First-principles data

Al2NP (R3m) by PBEsol (remark: without LO-TO splitting) => highest zone-center phonon 639 cm⁻¹
Sr2Co2O5 (P4/mmm), neutral Sr vacancy, 36-atom cell, from the pure elements by SCAN (remark: doubtful: it includes the strain energy of another functional's geometry) => formation energy 7.58 eV
(110) B6La surface (Pm-3m), thickness t = 5.8 Å by PBEsol => mean distance to the nearest neighbour 1.869 Å, distance between the film's outermost nuclei 4.645 Å, shortest distance between two atoms 1.645 Å
(11-20) AsK2SbSn2 surface (P3m1), thickness t = 8.7 Å by PBE => electron affinity 1.87 eV
In2N5Sc2Y (C2/m), Va_N^× (next to 3 In, 1 Sc and 2 Y), 30-atom supercell by HSE06 (remark: doubtful) => net spin moment of the cell 1 μB
LiO6SbSn2 (R3) by rSCAN (remark: doubtful: it includes the strain energy of another functional's geometry) => formation energy -1.68 eV per atom
Ga5AlP3As3 (P1), neutral Al-on-P antisite (site 3 of 3), 36-atom cell by r2SCAN+rVV10 (remark: doubtful: the moment doesn't fit the electron count, so bands are partly filled on this k-mesh) => net spin moment of the cell 0.561 μB, largest spin moment on one atom 0.067 μB
AsGa4P3 (P-43m) by SCAN (remark: doubtful: the cell isn't fully relaxed) => formation energy -0.43 eV per atom
(100) As2CaPd2 surface (I4/mmm), thickness t = 8.6 Å by PBEsol => mean distance to the nearest neighbour 2.573 Å, distance between the film's outermost nuclei 6.933 Å, shortest distance between two atoms 2.430 Å
ScGaO3 (C2/m), (100) surface, 6.3 Å film by PBEsol => ionization energy 6.66 eV
PbSe, slab model of the (001) surface, approx. thickness 9 Å, Ge instead of the outermost Pb by HSE06@PBE => ionization energy 5.50 eV
(11-20) Cl2KNa surface (R-3m), thickness t = 8.5 Å by PBE => mean distance to the nearest neighbour 2.820 Å, distance between the film's outermost nuclei 6.649 Å, shortest distance between two atoms 2.694 Å